With transition-state theory on rev-vdW-DF2//r²SCAN+rVV10, we obtain for the reaction [C4H11NSi]H* + RuO4 → [C4H11NSi]ORuO2(OH)* at a full inhibitor layer of bis(dimethylamino)dimethylsilane (bound by SiMe2(NMe2)2 + H* → SiC4H12N* + C2H7N; 0.7 per nm²) on methylated a-SiO$_{2}$ representing SiOCH, with surface densities of 2.8 nm⁻² for Si-CH$_{3}$ and 1.4 nm⁻² for OH (cell footprint 1.45 nm², gas pressure set to 10 Pa) (remark: not checked against measurements; one patch of a glass that a learned potential made; the product can fall back, so it assumes a further step that takes 1 s; the slab may have a lower form; with estimated vibrations) a log10 of the site-normalised net rate (s⁻¹) at 150 °C, parallel reactions not considered of 0.0, a log10 of the site-normalised net rate (s⁻¹) at 250 °C, parallel reactions not considered of -2.5 and a log10 of the site-normalised net rate (s⁻¹) at 350 °C, parallel reactions not considered of -4.1.